r²SCAN gives a Zn atom (bonded to 4 O; 3.81 Å from the defect) at an O vacancy holding one H (charge +1; as H on metal; the missing O was bonded to 2 In and 1 Ga; nearest metals Ga at 1.5 Å, In at 2.2 Å, In at 2.7 Å, Ga at 3.5 Å and Ga at 3.6 Å) in amorphous InGaZnO4 quenched at 270 K/ps (remark: such values missed their lab check; a learned potential made the glass) a ⁶⁷Zn quadrupole coupling C_Q (eQV_zz/h) of -21.6 MHz and an electric-field-gradient (EFG) asymmetry η of 0.33.

r2SCAN+rVV10 gives a surface Ir atom (bonded to 9 Ir, and to P of the adsorbate; 1.2 Å below the adsorbate-free surface's top heavy atom) beside reacted PH3 (split into HP (on Ir and O), OH (with O from the slab, with no bond to the surface) and H (on Ir)) on Ir(111)-(2×2)-O (θ = 1/4, fcc sites) (at a coverage of 0.98/nm²) (remark: other products may be lower) a shortest Ir–Ir bond length of 2.72 angstrom, an upper end of the Ir–Ir bond-length range of 2.78 angstrom and a r(Ir_surf–P_ads) of 2.22 angstrom.

RPBE gives diffusion of Cu-site Pt via Cu vacancies in fcc Cu (path: the lowest for long-range travel) a migration barrier of 1.07 eV.

RPBE//rev-vdW-DF2 gives TaCp(CO) adsorbed on Si-terminated TaSi2(10-12) (remark: the same calculation in rev-vdW-DF2 missed its lab check; the surface itself rearranges) a formation energy ΔE_f with respect to solid tantalum and gaseous CH4, H2O and H2 of 7.17 eV.

HSE predicts that anion-substituted WZ Al0.75Sc0.25N ([As] = 2.08% of anions) (unstressed, disorder represented by a single Al36Sc12N47As quasirandom cell) (remark: not checked against measurements) has a lattice constant a of 3.243 angstrom and a c-axis lattice parameter of 5.008 angstrom.

rev-vdW-DF2 predicts that the reaction AlI* + H* → Al* + HI* on Al-terminated Al3Ti(110) (remark: this method missed its lab check; only an estimate, as no saddle converged) has an activation barrier from reactants adsorbed at infinite separation of 1.98 eV.

r2SCAN+rVV10 gives a shorted capacitor of polar (Pca21) HfO2 (001) between B-ended ZrB2(0001) electrodes (8 cation planes thick, AlB2-type ZrB2 strained to fit the film, abrupt single-domain model, polarization counted from cubic fluorite, at the interface that the polarization points away from) (remark: not checked against measurements) a distance between the film's outermost cation plane and the first electrode plane of 2.41 angstrom, a rumpling of the electrode's first atomic plane of 0.24 angstrom, a σ_Bader (electrode half next to the interface) of 5.10 e/nm², a mean O Bader charge (outermost O sites of the film) of -1.58 e and a maximum vertical offset Δz of the film's O from its outermost cations (positive toward the electrode) of 1.23 angstrom.

dielectric-dependent range-separated hybrid r2SCAN predicts that hafnium atom replacing tungsten in a free-standing 2H-WS2 monolayer has a charge state with the lowest formation energy at midgap E_F of -1 e, a maximum stable charge state of 1 e and a lowest stable charge state of -2 e.

HSE06//r2SCAN+rVV10 gives the removal of one surface atom as H2O(g) on rearranged fluorinated wurtzite ZnO(10-10) with surface F, after HF adsorption to a coverage of 4.5 nm⁻² (surface unit cell of 1.34 nm²) (remark: not checked against measurements; a rebuilt layer, which a real surface needn't reach; an upper bound) an E_removal (easiest site found, any ligands from the surface) of 1.16 eV.

ωB97M(2)//PBE0-D3(BJ) predicts that the gas-phase reaction Cu(P(CH3)3)Cp → CuCp + P(CH3)3 (remark: not checked against measurements) has a heat of reaction, ΔH, at 298 K of 243.3 kJ/mol.

harmonic transition-state theory on RPBE//rev-vdW-DF2 gives the reaction CH2C* → CHC* + H* on Rh(111) a log10 of the forward rate constant in s⁻¹ at 200 °C of 0.8, a log10 of the forward rate constant in s⁻¹ at 300 °C of 3.0, a log10 of the forward rate constant in s⁻¹ at 400 °C of 4.6 and a log10 of the site-normalized backward rate constant in s⁻¹ at unit coverages, 300 °C of 5.9.

optB88-vdW//rev-vdW-DF2 predicts that cleavage of chlorine from surface-bound SiCl2I2, with SiClI2 and Cl both staying adsorbed, on Mo3Si(110) terminated by silicon (remark: the same calculation in rev-vdW-DF2 missed its lab check; the barrier may be too low, as DFT didn't follow the whole path) has an E_a from the adsorbed reactant of 0.37 eV and a transition-state energy referenced to the vapour-phase reactant of -1.80 eV.